DFT results

formula, symmetry, method, result
monoclinic calcium aluminum tantalum oxide (Ca₂AlTaO₆), #14, r²SCAN, single-crystal elastic constant C46 6.1 GPa
trigonal N₂Sb₃Sr₉, #164, r²SCAN+rVV10, unscreened Drude plasma energy 2.14 eV; lowest volume plasmon energy E_p 10.05 eV; solar absorptance at zero transmittance 72 %; fraction of daylight transmitted by a 10-nm-thick film 74 %; spectral extent of optical hyperbolicity 0.00 eV; average interband ε₂ between 800 and 2500 nm 6.9